First-principles data

amorphous SiO₂ with a methylated surface, used as a model of SiOCH, having 2.8 Si-CH₃ and 1.4 OH per square nanometer, diethyl disulfide adsorbed, 1.45 nm² supercell; transition-state theory on rev-vdW-DF2//r2SCAN+rVV10 (remark: not checked against measurements; one patch of a glass that a learned potential made; the slab may have a lower form); Arrhenius activation energy for molecular desorption (250 °C) 0.59 eV; log10 of the first-order rate constant for molecular desorption in s⁻¹ at 150 °C 10.0; log10 of the first-order rate constant for molecular desorption in s⁻¹ at 250 °C 11.4; log10 of the first-order rate constant for molecular desorption in s⁻¹ at 350 °C 12.3; log10 of the first-order rate constant for molecular desorption in s⁻¹ at 450 °C 12.9
gaseous hydroxytrimethylsilane (SiMe3(OH)), O atom (bonded to H and Si), isolated-molecule calculation; r2SCAN ΔSCF on r2SCAN+rVV10 geometries; binding energy Eb of the oxygen 1s level with respect to the vacuum level on a scale anchored to one measured peak 538.13 eV; XPS chemical shift of O 1s vs. O bonded to 2 H in H₂O(g) -1.77 eV; initial-state contribution to the O 1s core-level shift relative to O bonded to 2 H in gas-phase H₂O -0.51 eV; O 1s final-state shift (screening part only) vs. O bonded to 2 H in H₂O(g) -1.26 eV
(Ca, Zr)-codoped w-AlN with Ca on 12.5% and Zr on 12.5% of cation sites, no applied stress, one SQS realization with cell contents Al₃₆Ca₆Zr₆N₄₈, uniformly poled (one domain); DFT (LDA) (remark: not checked against measurements); stiffness coefficient C11 293 GPa; stiffness coefficient C12 144 GPa; stiffness coefficient C13 123 GPa; stiffness coefficient C33 224 GPa; stiffness coefficient C44 89 GPa
unpassivated GaN(101̄0) surface, etch step HCl(g) → Cl (on 1 Ga) + H (on 1 N) (HCl splitting its H-Cl bond, starting over Ga and N), 0.99 nm² surface cell; RPBE//r2SCAN+rVV10 (remark: not checked against measurements); reaction energy ΔEr (product relative to isolated reactants) -2.49 eV
gas-phase reaction MoHCp(CO)3 → MoH(CO)3 + Cp; a collision-limit estimate on PBE0-D3(BJ) with Lindemann falloff (remark: not checked against measurements); log10 of the upper-bound first-order rate constant (s⁻¹) at 300 °C under 100 Pa of N₂ -23.3
F occupying the oxygen site in amorphous 1:4:1 In-Ga-Zn oxide, O site originally coordinated by two Zn (1.96, 1.98 Å), Ga (2.02 Å) and In (2.17 Å), EF at the CBM, referenced to ½F₂ and ½O₂; hybrid DFT (HSE06) (remark: a learned potential made the glass; not checked against measurements; one site in one model); E_form, charge state +1 -0.55 eV; E_form, charge state -1 0.01 eV
amorphous-phase In₂O₃, O atom (bonded to 4 In; to 3 In without the defect; 2.47 Å from the defect) at interstitial H (charge -1; as H on metal; nearest metals In at 1.8 Å, In at 2.0 Å, In at 2.5 Å, In at 3.3 Å and In at 3.7 Å); DFT (r2SCAN) (remark: such values missed their lab check; a learned potential made the glass; usually not the lowest form at this charge); ¹⁷O quadrupolar coupling constant C_Q -1.51 MHz; η (EFG) 0.82
cyclo[CH₂CH₂CH₂CH₂CH₂CH](ads) → cyclo[CH₂CH₂CH₂CH₂CHCH](ads) + H(ads) over Al-terminated Al₃Ti (110); harmonic transition-state theory on r2SCAN+rVV10//rev-vdW-DF2 (remark: the same calculation in rev-vdW-DF2 missed its lab check on barriers); log10 of the forward rate coefficient in s⁻¹ at 200 °C 1.4; log10 of the forward rate coefficient in s⁻¹ at 300 °C 3.5; log10 of the forward rate coefficient in s⁻¹ at 400 °C 5.0; log10 of the reverse reaction rate per site in s⁻¹ at unit coverages and 300 °C 4.9
amorphous Al2O3 with 7.2 F per nm², band of the Al-F stretch of F bonded to Al (the higher in wavenumber of 2 such; one mode per cell), 1.1 nm² cell; rev-vdW-DF2 (remark: such values missed their lab check in r2SCAN+rVV10; one small patch, and a learned potential made the glass); vibrational frequency in the harmonic approximation 874 cm⁻¹
BCl₃/O-terminated TiN(111), O filling the next N layer, one in three O bearing H, undissociated, 1.08 molecules/nm²; vdW-DF2 (remark: not checked against measurements; an idealized termination); energy of adsorption, negative when adsorption is favorable -0.81 eV
low-density non-crystalline InGaZnO₄ (mass density 4.75 g/cm³), O atom (neighbours Ga at 1.92 Å (which has 4 O), In at 2.04 Å (5 O), In at 2.08 Å (4 O); 2.49 Å from the defect) at an O vacancy holding one H (charge -1; as H on metal; the missing O was bonded to 1 In, 1 Ga and 2 Zn; nearest metals Zn at 1.7 Å, Ga at 2.0 Å, Zn at 2.3 Å, In at 2.5 Å and Zn at 3.2 Å); HSE06 ΔSCF on r2SCAN geometries (remark: not checked against measurements; a learned potential made the glass; it may ionize in a larger cell; metals trap two of the electrons, and in HSE06 such forms are almost never as stable as charge +1; without the cell's charged background, about 0.2 eV higher per unit of positive charge); O 1s core-level binding energy shift relative to the O average in the defect-free film -0.25 eV
InP (F-43m) with a substitutional carbon concentration of 1.2×10²¹ cm⁻³ (6.25% of the phosphorus sublattice), non-SOC calculation, ordered array of charge-neutral dopants, undoped r2SCAN+rVV10 cell parameters; HSE06 on r2SCAN geometries (remark: this method missed its lab check); calculated ΔEg (undoped host, same hole density, jellium background) -0.009 eV; increase in the absorption threshold energy on adding the same number of holes to the undoped host in jellium 0.531 eV; optical effective mass of the undoped host with the same number of holes in a jellium background 0.523 mₑ; unscreened plasma energy of the undoped host at the same hole concentration with a jellium background 1.80 eV
rutile germanium dioxide, H at an interstitial site; r2SCAN with HSE06 band edges + a hydrogenic model with r2SCAN's band mass (remark: the host's gap may be too narrow); ε(1+/0) − Ev 3.73 eV; Ec − ε(1+/0) 0.02 eV
MnCl₂(101̄4) surface, reaction Mn(acac)2* → Mn vacancy + Mn(acac)2(g) at a top Mn atom (originally bonded to 5 Cl), 1.58 nm² surface cell; rev-vdW-DF2//r2SCAN+rVV10 (remark: not checked against measurements); energy change on desorption of the etch product 1.87 eV
NiCl₂(101̄4) carrying one additional NiCl₂ formula unit, reaction Ni* + 2 Cl* → NiCl2(g) at the added Ni atom (originally bonded to 4 Cl), 1.44 nm² surface cell; ωB97M-V//r2SCAN+rVV10 (remark: not checked against measurements); energy change on desorption of the etch product 1.48 eV
IrCl₃–purge–SiH₄–purge sequence for thermal ALD of IrSi on the Si-terminated IrSi(011) substrate (lattice constants b < a < c), doses: 10 Pa for 2 s then 100 Pa for 10 s, with 5 s purges; a mean-field microkinetic model on r2SCAN+rVV10//rev-vdW-DF2 (worse than guessing on published processes) (remark: this model missed its lab check; growth from the precursor alone may be false; some by-products' volatility is assumed; saturation is unsure, as dense layers rebuild the surface; unlimited, CVD-like growth from an endless supply of gas, off the film's composition; the amount may depend on the film's assumed reach); net growth per cycle (GPC) of Ir at 300 °C 46 atoms/nm²; net growth per cycle (GPC) of Si at 300 °C 77 atoms/nm²
SiO2 on the polar faces of 4H-SiC, O atom (bonded to 1 C at 1.45 Å and 1 Si at 1.69 Å with an angle of 118°; 4.1 Å from the defect's centre; 0.5 Å into the amorphous SiO2 from the interface at the C face (000-1) of 4H-SiC) at an O vacancy (charge +2; 1.7 Å into the amorphous SiO2 from the interface at the C face (000-1) of 4H-SiC) in a stack; r2SCAN ΔSCF on HSE06 geometries (remark: atoms' shifts narrowly missed their lab check; one small model of the interface); core-level shift (CLS) of O 1s from its mean binding energy inside the pristine (defect-free) amorphous SiO₂ 0.35 eV
gaseous Rh(acac)(cod), name: (acetylacetonato)(1,5-cyclooctadiene)rhodium; r2SCAN-D4//ωB97X-D3(BJ) (remark: not checked against measurements); vertical ionization potential 6.93 eV; AIE 6.80 eV
hydrolytic cleavage of the indium–arsenic bond of the InAs model compound InCl₂(H₂O)-AsH₂ by H₃O⁺ in aqueous acid, 3 extra explicit H2O, [etchant] = 1 M, hydrolysis pathway; r2SCAN-D4/SMD//B3LYP-D4 (remark: this method missed its lab check; the change with temperature is unreliable; the metal has fewer neighbors than in many solids, so may react far more easily than its film; the metal may hold too few waters; ωB97M-V's barriers on metals are below measured ones); log10 of the pseudo-first-order Eyring rate constant per bond in s⁻¹ at 80 °C and 1 mol/L etchant 1.5; log10 of the pseudo-first-order Eyring rate constant per bond in s⁻¹ at 160 °C and 1 mol/L etchant 1.7
(111)-oriented CoSi₂ with a bare surface ending in the atomic planes Si, Co, Si, F atom (bonded to Si of the surface) of adsorbed atomic F, adsorbate coverage of 0.91 per nm²; PBEsol ΔSCF on r2SCAN+rVV10 geometries (remark: its lab check passed, but had no case like this); F 1s core-level binding energy relative to EF (calibrated against one experimental peak) 684.64 eV
La₂O₃ (lanthanum oxide) (space group P3̄m1, trigonal), A-type structure, in tension along [10-10], other stresses relaxed; DFT (r2SCAN) (remark: not checked against measurements); engineering tensile strain at peak stress 25 %
Si (silicon), Os at an interstitial site, charge 0, spin 1, about Td symmetry, nucleus: Os with 10 Si at 2.45 to 2.72 Å, part of the defect and with the most spin; hybrid DFT (HSE06) (remark: transition-metal guests' couplings missed their lab check; the orbital term is left out, and may be large; the isotropic part lacks core polarization; in a test radical the isotropic part was over 25% off the all-electron value); axial part b of the ¹⁸⁹Os hyperfine interaction (A∥ = a_iso + 2b) 0.00 MHz
ZrO₂ (polar orthorhombic, No. 29) doped with Ga and Ta on 12.5% and 12.5% of the cation sites respectively, cell and ions relaxed to zero stress, single Zr₂₄Ga₄Ta₄O₆₄ SQS cell; r2SCAN+rVV10 (remark: linear only in small fields); one third of the trace of the static dielectric tensor at fixed strain 33.2; long-axis (a) static dielectric constant, strain-clamped 20.4; εb at fixed strain (static) 33.4; κ along the polar axis c (static, fixed strain) 45.8
adsorbed acetic acid on the bare (111) surface of nickel, undissociated, 1.20 molecules/nm²; vdW-DF2 (remark: the same calculation in r2SCAN+rVV10 missed its lab check); energy of adsorption, negative when adsorption is favorable -0.52 eV
amorphous Ta2O5 with 4.7 OH per nm², carrying the product of Mo(CO)6 → Mo(CO)5* + CO, reaction Mo(CO)5* + H2 → Mo(CO)4(H2)* + CO, 1.27 nm² cell, gas at 10 Pa; transition-state theory on rev-vdW-DF2//r2SCAN+rVV10 (remark: not checked against measurements; one patch of a glass that a learned potential made; the adsorbed and transition states count from slightly different forms of the surface; the ligand could probably leave far faster unaided; the reference surface relaxed to a lower form; the saddle may be that of another motion; the slab has a lower form); log k (base 10, k in s⁻¹) for the surface reaction from the adsorbed state at 250 °C 3.1
Al (aluminum), vacancy-assisted diffusion of substitutional In on Al sites, path: the lowest for long-range travel; DFT-PBEsol (remark: this method missed its lab check); migration volume (positive if pressure raises the barrier) 3.7 Å^3; strain derivative of the migration barrier for biaxial strain in the (111) plane (tensile positive), minimum over orientations -27 meV/%; strain derivative of the migration barrier for biaxial strain in the (111) plane (tensile positive), maximum over orientations -16 meV/%; minimum strain derivative of the migration barrier over orientations, uniaxial stress along [100] (tensile strain positive) -46 meV/%; max. dE_m/dε over orientations (uniaxial stress ∥ [100], tensile ε > 0) 22 meV/%
gas-phase reaction TeH(hmds) → Te + SiMe3(NHSiMe3), hmds: bis(trimethylsilyl)amido; ωB97M(2)//PBE0-D3(BJ) (remark: not checked against measurements; the products need a change of spin); one-step enthalpic barrier at 298 K 139.5 kJ mol⁻¹
clean Mo(110), reaction Ru(EtCp)2 → Ru(EtCp)* + EtCp* (Ru(EtCp)2 = bis(ethylcyclopentadienyl)ruthenium) at a full inhibitor layer of butanal (bound by butanal → C4H7O* + ½ H2; 5.9 per nm²), cell footprint 1.54 nm², gas pressure set to 10 Pa; transition-state theory on r2SCAN+rVV10 (remark: not checked against measurements; a structure isn't fully relaxed; from a constrained structure, not a true saddle; with estimated vibrations); log10 A (s⁻¹), reaction from the adsorbed state, 250 °C 12.9; log k (base 10, k in s⁻¹) for the surface reaction from the adsorbed state at 250 °C -68.8
Mo(OH)Cl₄(ads) on hex. MoSi₂(101̄1) (Si-term.); rev-vdW-DF2 (remark: the surface itself rearranges); Bader charge on the adsorbate (net) -1.88 e; work function change upon adsorption at one adsorbate per 1.07 nm² 0.23 eV; maximum harmonic vibrational wavenumber of the adsorbate 3460 cm⁻¹
CH3CH2OH adsorbed on Ru(0001) precovered with 1.3 PhEt per nm², 1.59 nm² cell, PhEt: ethylbenzene; optB88-vdW//rev-vdW-DF2 (remark: the same calculation in rev-vdW-DF2 missed its lab check on clean surfaces; the clean surface's cell may differ in width); coverage-induced change in adsorption energy from the clean surface (positive if weaker) 0.09 eV
(2×2)-O_fcc/Ir(111) at θ_O = 0.25, surface Ir atom (bonded to O and 9 Ir, and to C of the adsorbate; 1.0 Å below the adsorbate-free surface's top heavy atom) beside reacted CoCp(CO)2 (split into C6H5CoO (on Ir) and CO (on Ir)), adsorbate coverage of 0.98 per nm²; PBEsol ΔSCF on r2SCAN+rVV10 geometries (remark: its lab check passed, but had no case like this; other products may be lower); Ir 4f7/2 core-level binding energy relative to EF (calibrated against one experimental peak) 60.93 eV; Ir 4f7/2 core-level shift with respect to the substrate line 0.13 eV
the aqueous cleavage of the Si-N bond of SiF3-NHSiH3 (a cluster model of silicon nitride) by F⁻, 3 further explicit waters, etchant at 1 mol/L, associative path; ωB97M-V/SMD//B3LYP-D4 (remark: this method missed its lab check); Gibbs free energy of the reactant complex relative to the separated reactants at 25 °C 21.0 kJ mol⁻¹; free-energy difference at 25 °C (first intermediate, an adduct, minus separated reactants) -32.5 kJ mol⁻¹; relative free energy of TS2 at 25 °C (Si-O bond formation, separated reactants taken as zero) -0.7 kJ mol⁻¹; relative Gibbs energy of the adduct INT2 (25 °C, separated reactants as zero) -3.6 kJ mol⁻¹; ΔG(TS3, 2 H transfers) vs. separated reactants at 25 °C 17.2 kJ mol⁻¹; relative Gibbs energy of intermediate 3 (adduct, 25 °C, separated reactants = 0) -53.1 kJ mol⁻¹